First-principles data

EuPd5 (P6/mmm) by PBEsol+SOC → DOS near EF (about ±0.2 eV) 2.117 states/eV per atom, largest on-site spin moment 6.347 μB, largest single-atom μ_orb (magnitude) 0.822 μB